Calculated properties

According to LDA, Cd2 Pb1 S2 Te1 (space group I$\bar{4}$m2, tetragonal) has an atomic volume of 29.8 Å^3/atom. At the HSE06 level, ordered Mg$_{0.5}$Zn$_{0.5}$S$_{0.75}$Se$_{0.25}$ (space group P3m1, trigonal) shows an atomic volume of 22.2 Å^3/atom.